BaRhZn2 in Cmcm was studied in r²SCAN, where its absorption of a small sphere in water (400 to 700 nm) equals 21 μm²/μm³ and its absorption of a small sphere in water (700 to 1350 nm) equals 6.5 μm²/μm³.

Within r²SCAN+rVV10, CsRbAgCl$_4$ (cesium rubidium silver chloride) in Cmcm is found to have an absorption of a small sphere in water (400 to 700 nm) of 9.1 μm²/μm³ and an absorption of a small sphere in water (700 to 1350 nm) of 23 μm²/μm³.

Ba$_4$PbTeBr$_2$ in P2/m was studied in r²SCAN+rVV10, where its absorption of a small sphere in water (400 to 700 nm) equals 13 μm²/μm³ and its absorption of a small sphere in water (700 to 1350 nm) equals 7.0 μm²/μm³.

MgHf2Au2 in P4/mbm was studied in r²SCAN, where its absorption of a small sphere in water (400 to 700 nm) equals 17 μm²/μm³ and its absorption of a small sphere in water (700 to 1350 nm) equals 4.6 μm²/μm³.